Calculated properties

Formula & System & Functional & Remark & Voronoi spin population of the atom [electrons] & Site-projected net spin of p character (PAW sphere) [electrons] & d-projected spin magnetization within the atom's PAW sphere [electrons] \\
\hline
diamond cubic silicon & $\mathrm{Nb_{i}}$, charge +2, spin 3/2, about Td symmetry, nucleus: Si with 4 Si at 2.35 to 2.36 Å, 4.54 Å from the atom with the most spin, mean of 12 alike & HSE06 & sensitive to the k-mesh & 0.006 & -0.002 & 0.002 \\